We ran ωB97M-V/C-PCM//B3LYP-D4 on the aqueous cleavage of the Si-O bond of SiH-O at a corner of the cage Si4O6, whose other corners bear H (a cluster model of hydrogen silsesquioxane) by HF with H3O⁺ (with 3 extra water molecules treated explicitly, 1 mol L⁻¹ preassembled etchant, via an associative pathway) (remark: this method missed its lab check) and found that its Gibbs energy barrier at 25 °C (largest rise from the reactants or any minimum reached first) is 59.7 kJ/mol and its log10 of the Eyring rate per bond in s⁻¹ (25 °C, 1 mol/L of preassociated etchant) is 2.3.
When IrIn2 (Fddd) (r2SCAN structure, axes a < b < c) is calculated with r2SCAN + SOC + Boltzmann transport with a constant mean free path (remark: the same calculation in r2SCAN missed its lab check), the ordinary weak-field Hall coefficient at 295 K (negative if electron-like) (field along a) is -0.427 ×10⁻¹⁰ m³/C, the ordinary weak-field Hall coefficient at 295 K (negative if electron-like) (field along b) is 2.98 ×10⁻¹⁰ m³/C, the ordinary weak-field Hall coefficient at 295 K (negative if electron-like) (field along c) is 0.590 ×10⁻¹⁰ m³/C and the ordinary weak-field Hall coefficient at 295 K (negative if electron-like) (averaged over directions) is 1.05 ×10⁻¹⁰ m³/C.
When the initial uptake of dicarbonyl(methylcyclopentadienyl)(nitrosyl)molybdenum after the inhibitor bis(dimethylamino)dimethylsilane (100 Pa; a full layer wherever it stays) on bare W(110) against amorphous Si3N4 having 4.3 NH2 and 4.3 NH sites per nm² (at 10 Pa precursor) is calculated with transition-state theory on r2SCAN+rVV10 (no better than guessing on published processes) (remark: this method missed its lab check on sticking probabilities; first steps on ideal surfaces, not a film's selectivity; one patch of a glass that a learned potential made; the slab has a lower form; this approach missed its lab check on selectivity; uptake on W(110) is rough), the log10 of the uptake rate on W(110) over that on Si3N4 (150 °C) is 10.8, the log10 of the uptake rate on W(110) over that on Si3N4 (250 °C) is 8.2 and the log10 of the uptake rate on W(110) over that on Si3N4 (350 °C) is 6.3.
We ran ωB97M-V//r2SCAN+rVV10 on tetrakis(dimethylamido)hafnium adsorbed on a full inhibitor layer of acetic acid (bound by AcOH + OH* → C2H3O2* + H2O; 6.7 per nm²) on a-HfO2 slab with 6.7 surface OH per nm² (1.19 nm² periodic slab model) (remark: not checked against measurements; one patch of a glass that a learned potential made) and found that its molecular adsorption energy (negative if bound) is -1.14 eV.
When a Si atom (in ClSi; bonded to Cl, and to 2 Ru and Al of the surface) of reacted SiCl2 (split into ClSi (on Al and Ru) and Cl (on Al and Ru)) on clean RuAl(110) (adsorbate coverage of 1.00 per nm²) is calculated with r2SCAN ΔSCF on r2SCAN+rVV10 geometries (remark: not checked against measurements; other products may be lower), the core-level Si 2p3/2 binding-energy shift (relative to Si bonded to 2 Cl in gaseous SiCl2, after adding the adsorbate-free surface's work function) is -4.85 eV, the initial-state part of the Si 2p3/2 shift (relative to Si bonded to 2 Cl in gaseous SiCl2, after adding the adsorbate-free surface's work function) is -0.97 eV and the final-state (screening) part of the Si 2p3/2 shift (relative to Si bonded to 2 Cl in gaseous SiCl2, after adding the adsorbate-free surface's work function) is -3.88 eV.
When the reaction SiH3(NiPr2) → SiH3* + NiPr2* (dissociative adsorption) on Ru(0001), with a quarter layer of O in hcp hollows (2×2) (1.01 nm² cell) is calculated with r2SCAN+rVV10, the Si-N distance at the transition state (a bond that the reaction breaks) is 2.56 Å and the lower bound on the transition state's imaginary frequency is 107 cm-1.
We ran B2GP-PLYP-D3(BJ)//ωB97X-D3(BJ) on the gas-phase dissociative ionization e⁻ + PtH → Pt + H⁺ + 2 e⁻ (remark: not checked against measurements; a ground state's spin is unsure) and found that its thermochemical threshold energy at 0 K is 16.95 eV.
When the (C_{i} + C_{i}) complex in C (Fd-3m) (charge -1, spin 1/2, about C1 symmetry, nucleus: C with 4 C at 1.55 to 1.56 Å, 4.39 Å from the atom with the most spin) is calculated with r2SCAN on HSE06 geometries, the net spin on the atom (in its Voronoi cell) is 0.017 electrons.
We ran r2SCAN ΔSCF on r2SCAN+rVV10 geometries on a surface O atom (bonded to Si, and to Si of the adsorbate; 0.4 Å below the adsorbate-free surface's top heavy atom) beside the adsorbed product of the step O-H* + Si(nPr)Cl3 → O-SiCl3* + C3H8 on amorphous SiO2 surface with OH at an areal density of 4.1 nm⁻² (adsorbate coverage of 0.69 per nm²) (remark: its lab check passed, but had no case like this; one small patch, and a learned potential made the glass; the surface is metastable, as it has a lower form; the product may have lower forms) and found that its core-level O 1s binding energy (from the vacuum level of the adsorbate-free surface, calibrated to one measured line) is 538.54 eV, its core-level O 1s binding-energy shift (relative to the substrate's own line) is 0.34 eV, its initial-state part of the O 1s shift (relative to the substrate's own line) is 0.32 eV and its final-state (screening) part of the O 1s shift (relative to the substrate's own line) is 0.02 eV.
We ran ωB97M(2)//PBE0-D3(BJ) on the gas-phase reaction Si5H12 + HF → Si(SiH3)3F + SiH4 (remark: not checked against measurements) and found that its reaction enthalpy at 298 K is -86.8 kJ/mol.
When AlEt3 adsorbed on bare α-Al2O3(0001) (coverage 0.73 per nm², intact) is calculated with RPBE-D3//r2SCAN+rVV10 (remark: not checked against measurements; counts from the monomer, though the vapour can be largely dimers; at best metastable, as a reacted form is lower in r2SCAN+rVV10), the adsorption energy (negative if bound) is -2.56 eV.
We ran scalar-relativistic MP2 on an isolated pair of neutral H and Y atoms (lowest electronic state found, relative to the separate atoms) (remark: not checked against measurements) and found that its interaction energy (0.05 Å apart) is 7493.3 eV, its interaction energy (0.07 Å apart) is 4695.6 eV, its interaction energy (0.1 Å apart) is 2757.0 eV, its interaction energy (0.125 Å apart) is 1920.0 eV, its interaction energy (0.15 Å apart) is 1396.0 eV and its interaction energy (0.2 Å apart) is 808.2 eV.